Y3ONSe2 (C2/m) by r2SCAN => per-atom electron population of the occupied Se(4p) states 4.8, normalized first moment of the occupied Se 4p projected density of states about the VBM -1.84 eV
Cd2Ag2RbCl7 (I4/mmm) by r2SCAN+rVV10 => per-atom electron population of the occupied Rb(4p) states 6.0, normalized first moment of the occupied Rb 4p projected density of states about the VBM -10.31 eV, per-atom electron population of the occupied Ag(4d) states 9.9, normalized first moment of the occupied Ag 4d projected density of states about the VBM -2.32 eV, per-atom electron population of the occupied Cd(4d) states 10, normalized first moment of the occupied Cd 4d projected density of states about the VBM -8.34 eV
Cd2CuTl3F9 (C2/m) by r2SCAN+U => per-atom electron population of the occupied Tl(6s) states 1.9, normalized first moment of the occupied Tl 6s projected density of states about the VBM -2.34 eV, per-atom electron population of the occupied Tl(6p) states 0.5, normalized first moment of the occupied Tl 6p projected density of states about the VBM -3.15 eV, per-atom electron population of the occupied Cu(3d) states 9.1, normalized first moment of the occupied Cu 3d projected density of states about the VBM -3.18 eV
Pu2NpRb2Se6 (C2/m) by r2SCAN+rVV10 => per-atom electron population of the occupied Pu(5f) states 5.2, normalized first moment of the occupied Pu 5f projected density of states about the VBM -0.59 eV, per-atom electron population of the occupied Se(4p) states 4.6, normalized first moment of the occupied Se 4p projected density of states about the VBM -2.23 eV
La6Al2Sn (Immm) by r2SCAN => per-atom electron population of the occupied Sn(5s) states 1.4, occupied Sn 5s band centre relative to E_F -7.08 eV, per-atom electron population of the occupied Sn(5p) states 3.0, occupied Sn 5p band centre relative to E_F -1.78 eV
RhAuZn4 (Immm) by r2SCAN => per-atom electron population of the occupied Rh(4d) states 8.8, occupied Rh 4d band centre relative to E_F -2.40 eV, per-atom electron population of the occupied Au(5d) states 9.7, occupied Au 5d band centre relative to E_F -5.38 eV, per-atom electron population of the occupied Zn(3d) states 10, occupied Zn 3d band centre relative to E_F -7.91 eV
AuCuSeS3 (P21/m) by r2SCAN => per-atom electron population of the occupied S(3p) states 4.3, normalized first moment of the occupied S 3p projected density of states about the VBM -4.32 eV
Sn2Cu2Sm (P4/nmm) by r2SCAN => per-atom electron population of the occupied Sm(5d) states 2.3, occupied Sm 5d band centre relative to E_F -2.27 eV, per-atom electron population of the occupied Cu(3d) states 9.7, occupied Cu 3d band centre relative to E_F -3.47 eV, per-atom electron population of the occupied Sn(5s) states 1.4, occupied Sn 5s band centre relative to E_F -7.84 eV
Ba2CaPt4Bi3 (P-4m2) by r2SCAN+rVV10 => per-atom electron population of the occupied Bi(6p) states 3.7, occupied Bi 6p band centre relative to E_F -3.41 eV
TiZrCe2N5 (Cmc21) by r2SCAN => per-atom electron population of the occupied Ti(3d) states 2.2, occupied Ti 3d band centre relative to E_F -3.68 eV, per-atom electron population of the occupied N(2p) states 4.0, occupied N 2p band centre relative to E_F -3.24 eV
LaFe9Al4 (I4/mcm) by r2SCAN => per-atom electron population of the occupied Al(3p) states 2.5, occupied Al 3p band centre relative to E_F -3.33 eV
Mn4Sb3Te (P-6m2) by r2SCAN => per-atom electron population of the occupied Mn(3d) states 5.5, occupied Mn 3d band centre relative to E_F -3.61 eV, per-atom electron population of the occupied Sb(5s) states 1.8, occupied Sb 5s band centre relative to E_F -9.71 eV, per-atom electron population of the occupied Sb(5p) states 3.9, occupied Sb 5p band centre relative to E_F -3.19 eV
C6H8O6U (P-1) by r2SCAN+rVV10 => per-atom electron population of the occupied C(2p) states 2.7, normalized first moment of the occupied C 2p projected density of states about the VBM -3.73 eV, per-atom electron population of the occupied O(2p) states 4.5, normalized first moment of the occupied O 2p projected density of states about the VBM -2.42 eV
InGeF5 (Immm) by r2SCAN => per-atom electron population of the occupied In(5s) states 0.4, normalized first moment of the occupied In 5s projected density of states about the VBM -6.31 eV, per-atom electron population of the occupied In(5p) states 0.5, normalized first moment of the occupied In 5p projected density of states about the VBM -4.54 eV, per-atom electron population of the occupied Ge(4s) states 1.9, normalized first moment of the occupied Ge 4s projected density of states about the VBM -4.43 eV
GaCo2MnC (P4/mmm) by r2SCAN => per-atom electron population of the occupied Ga(4p) states 2.5, occupied Ga 4p band centre relative to E_F -3.79 eV, per-atom electron population of the occupied C(2p) states 3.5, occupied C 2p band centre relative to E_F -5.54 eV
C30H28S2 (P-1) by r2SCAN+rVV10 => per-atom electron population of the occupied C(2p) states 3.1, per-atom electron population of the occupied H(1s) states 0.7, normalized first moment of the occupied H 1s projected density of states about the VBM -5.41 eV, per-atom electron population of the occupied S(3p) states 3.9, normalized first moment of the occupied S 3p projected density of states about the VBM -4.18 eV
NiAgF5 (C2/c) by r2SCAN+U => per-atom electron population of the occupied Ag(4d) states 9.0, normalized first moment of the occupied Ag 4d projected density of states about the VBM -3.60 eV, per-atom electron population of the occupied Ni(3d) states 8.1, normalized first moment of the occupied Ni 3d projected density of states about the VBM -2.00 eV, per-atom electron population of the occupied F(2p) states 5.6, normalized first moment of the occupied F 2p projected density of states about the VBM -3.11 eV
PtAlTaO6 (P42nm) by r2SCAN => per-atom electron population of the occupied Pt(5d) states 7.6, normalized first moment of the occupied Pt 5d projected density of states about the VBM -3.77 eV, per-atom electron population of the occupied Al(3p) states 0.6, normalized first moment of the occupied Al 3p projected density of states about the VBM -5.08 eV, per-atom electron population of the occupied Ta(5d) states 2.3, normalized first moment of the occupied Ta 5d projected density of states about the VBM -4.78 eV
ordered Mg0.5Zn0.5Ga (P4/mmm) by r2SCAN => per-atom electron population of the occupied Zn(3d) states 10, occupied Zn 3d band centre relative to E_F -7.77 eV, per-atom electron population of the occupied Ga(4s) states 1.4, occupied Ga 4s band centre relative to E_F -6.15 eV, per-atom electron population of the occupied Ga(4p) states 2.7, occupied Ga 4p band centre relative to E_F -3.74 eV
Ga4Rh2Y3 (C2/m) by r2SCAN => per-atom electron population of the occupied Y(4d) states 2.0, occupied Y 4d band centre relative to E_F -2.43 eV, per-atom electron population of the occupied Rh(4d) states 8.4, occupied Rh 4d band centre relative to E_F -2.34 eV, per-atom electron population of the occupied Ga(4s) states 1.1, occupied Ga 4s band centre relative to E_F -6.63 eV
AgMnO4 (P21/c) by r2SCAN => per-atom electron population of the occupied Ag(4d) states 9.6, normalized first moment of the occupied Ag 4d projected density of states about the VBM -2.07 eV, per-atom electron population of the occupied Mn(3d) states 4.8, normalized first moment of the occupied Mn 3d projected density of states about the VBM -5.30 eV, per-atom electron population of the occupied O(2p) states 4.7, normalized first moment of the occupied O 2p projected density of states about the VBM -3.66 eV
ZrNpCaO6 (P-31c) by r2SCAN+U => per-atom electron population of the occupied Np(6d) states 1.6, normalized first moment of the occupied Np 6d projected density of states about the VBM -3.34 eV, per-atom electron population of the occupied Np(5f) states 3.5, normalized first moment of the occupied Np 5f projected density of states about the VBM -1.43 eV, per-atom electron population of the occupied Zr(4d) states 1.7, normalized first moment of the occupied Zr 4d projected density of states about the VBM -2.94 eV
Mg3TiPt4 (P4/mmm) by r2SCAN => per-atom electron population of the occupied Ti(3d) states 2.8, occupied Ti 3d band centre relative to E_F -2.50 eV, per-atom electron population of the occupied Pt(5d) states 9.2, occupied Pt 5d band centre relative to E_F -3.61 eV
Cu2Zn(SO3)2·2H2O (P21/c) by r2SCAN => per-atom electron population of the occupied S(3p) states 2.0, normalized first moment of the occupied S 3p projected density of states about the VBM -7.34 eV, per-atom electron population of the occupied O(2p) states 4.9, normalized first moment of the occupied O 2p projected density of states about the VBM -5.08 eV
SnAgSi2Te6 (C2/c) by r2SCAN+rVV10 => per-atom electron population of the occupied Ag(4d) states 9.9, occupied Ag 4d band centre relative to E_F -4.09 eV, per-atom electron population of the occupied Sn(5s) states 1.8, occupied Sn 5s band centre relative to E_F -6.49 eV, per-atom electron population of the occupied Sn(5p) states 2.0, per-atom electron population of the occupied Si(3p) states 2.5
Ba4PAt3 (Cmmm) by r2SCAN+rVV10 => per-atom electron population of the occupied Ba(5p) states 5.9, occupied Ba 5p band centre relative to E_F -14.90 eV, per-atom electron population of the occupied P(3p) states 4.9, occupied P 3p band centre relative to E_F -2.29 eV, per-atom electron population of the occupied At(6p) states 5.7
CsBa2PuO5 (Immm) by r2SCAN+U => per-atom electron population of the occupied Pu(5f) states 4.7, normalized first moment of the occupied Pu 5f projected density of states about the VBM -1.39 eV, per-atom electron population of the occupied O(2p) states 5.0, normalized first moment of the occupied O 2p projected density of states about the VBM -1.77 eV
Ca2Cd3O5 (C2/m) by r2SCAN => per-atom electron population of the occupied Cd(4d) states 10, normalized first moment of the occupied Cd 4d projected density of states about the VBM -6.72 eV, per-atom electron population of the occupied O(2p) states 5.3, normalized first moment of the occupied O 2p projected density of states about the VBM -1.81 eV
SrLa2Sn2 (P4/mbm) by r2SCAN => per-atom electron population of the occupied Sn(5p) states 3.2, occupied Sn 5p band centre relative to E_F -1.80 eV
Y3PdPtAgIn3 (P-6) by r2SCAN => per-atom electron population of the occupied Y(4d) states 2.0, occupied Y 4d band centre relative to E_F -2.35 eV, per-atom electron population of the occupied Pd(4d) states 9.3, occupied Pd 4d band centre relative to E_F -3.19 eV, per-atom electron population of the occupied Pt(5d) states 9.0, occupied Pt 5d band centre relative to E_F -3.43 eV
Ga2Pt8Cr (C2/m) by r2SCAN => per-atom electron population of the occupied Ga(4p) states 2.2, occupied Ga 4p band centre relative to E_F -4.88 eV
ReMgPb2O6 (Fm-3m) by r2SCAN => per-atom electron population of the occupied Pb(6s) states 1.9, occupied Pb 6s band centre relative to E_F -7.89 eV, per-atom electron population of the occupied Pb(6p) states 0.9, occupied Pb 6p band centre relative to E_F -5.34 eV, per-atom electron population of the occupied Re(5d) states 4.0, occupied Re 5d band centre relative to E_F -6.30 eV